Computed values

crystal & space group & method & result \\
\hline
Cs$_4$PdPb$_4$ & I$\bar{4}$, No. 82 & HSE06 & theoretical E$_{gap}$ 0.60 eV \\
CaMn$_2$Bi$_2$ & P$\bar{3}$m1, No. 164 & r²SCAN & V/N 28.2 A^3/atom \\